DFT results

Calculations on Co on C's site in 4H-SiC (P63mc) (on the 2a site with 4 Si neighbours at a mean 1.89 Å) with DD-RSH-CAM yield a d<sub>NN</sub>(Co–C) at q = 0 of 2.09 Å, a cobalt displacement from the lattice site in the 0 charge state of 1.54 Å, a d<sub>NN</sub>(Co–C) at q = -1 of 2.05 Å and a cobalt displacement from the lattice site in the -1 charge state of 1.57 Å.